{"compound": "trigonal CaGe2S3", "space_group": "P-3m1", "method": "PBEsol", "conduction-band effective mass [m0]": 0.24}
{"compound": "trigonal Cu3PO4 (copper(I) phosphate)", "space_group": "P-3m1", "method": "rev-vdW-DF2", "conduction-band effective mass [m0]": 0.81}
{"compound": "monoclinic ordered AsSbSe1.5Te1.5", "space_group": "P2/m", "method": "r2SCAN+D3(BJ)", "remark": "doubtful: the gap is so narrow that the bands may be inverted", "conduction-band effective mass [m0]": 0.18}
{"compound": "orthorhombic Mo2ReTe8V", "space_group": "Imm2", "system": "(010) in-plane biaxial strain of -2%", "method": "rev-vdW-DF2", "remark": "doubtful", "conduction-band effective mass [m0]": 0.55}
{"compound": "orthorhombic AsAuCs2", "space_group": "Cmcm", "method": "PBEsol", "conduction-band effective mass [m0]": 0.38}
{"compound": "cubic calcium metasilicate perovskite", "space_group": "Pm-3m", "method": "HSE06", "conduction-band effective mass [m0]": 0.37}
{"compound": "8H-silicon carbide", "lab value": "SiC (α, P63mc): electron mass = 0.6 m_e (averaged effective mass)", "method": "PBEsol", "conduction-band effective mass [m0]": 0.37}
{"compound": "C2H6Cl5SeTa", "space_group": "Cmc21", "method": "LDA", "remark": "doubtful", "conduction-band effective mass [m0]": 4.52}
{"compound": "monoclinic C5H5Cl3Ti", "space_group": "P2_1/m", "system": "P = 1.5 GPa", "method": "HSE06+D3(BJ)", "remark": "doubtful: the cell may not be fully relaxed", "conduction-band effective mass [m0]": 3.73}
{"compound": "triclinic C6H12N2PdS4", "space_group": "P-1", "system": "P = 3 GPa", "method": "r2SCAN+D3(BJ)", "remark": "doubtful", "conduction-band effective mass [m0]": 4.74}
{"compound": "orthorhombic C6H10N2O4", "space_group": "Ibam", "system": "P = 4 GPa", "method": "r2SCAN+D3(BJ)", "conduction-band effective mass [m0]": 2.92}
{"compound": "rhombohedral BaIn2O6Sn", "space_group": "R-3", "system": "in the SrIn2SnO6 lattice", "method": "r2SCAN+rVV10", "conduction-band effective mass [m0]": 0.34}
{"compound": "monoclinic LiLuSSe", "space_group": "C2/m", "method": "PBEsol", "conduction-band effective mass [m0]": 0.58}
{"compound": "orthorhombic ordered PbMg3Se2Te1.5S0.5", "space_group": "Fmm2", "method": "r²SCAN", "conduction-band effective mass [m0]": 0.39}
{"compound": "tetragonal Al2CaTe4", "space_group": "I422", "system": "(110) plane strained biaxially by +3%, remaining dimensions unchanged", "method": "LMBJ", "conduction-band effective mass [m0]": 0.35}
{"compound": "SnO", "space_group": "Pca21", "system": "-1.5% uniaxial strain along [100]", "method": "HSE06", "conduction-band effective mass [m0]": 0.44}
{"compound": "ZnCdSn4O6", "space_group": "Pm", "system": "at 5 GPa", "method": "r²SCAN", "conduction-band effective mass [m0]": 0.46}
{"compound": "orthorhombic CS2 (carbon disulfide)", "space_group": "Cmce", "system": "P = 1 GPa", "method": "HSE06+D3", "conduction-band effective mass [m0]": 0.94}
{"compound": "AgAs2BiSe6", "system": "atomically thin sheet", "method": "PBEsol", "conduction-band effective mass [m0]": 0.11}
{"compound": "tetragonal ordered In0.25Ga0.75P", "space_group": "P-4m2", "method": "r²SCAN", "remark": "doubtful", "conduction-band effective mass [m0]": 0.20}
{"compound": "PbZrO3", "space_group": "R-3c", "system": "+1.5% shear strain between [1-100] and [0001]", "method": "r²SCAN", "conduction-band effective mass [m0]": 0.38}
{"compound": "monoclinic CaO2 (calcium peroxide)", "space_group": "C2/c", "method": "TM", "remark": "doubtful", "conduction-band effective mass [m0]": 0.95}
{"compound": "monoclinic C4H9N5", "space_group": "C2/c", "system": "(001) in-plane biaxial strain of -1.5%", "method": "SG4", "conduction-band effective mass [m0]": 4.46}
{"compound": "NbSe2Cl2", "system": "sheet, -1% uniaxial strain in its plane, at right angles to a shortest lattice vector", "method": "PBEsol", "conduction-band effective mass [m0]": 1.45}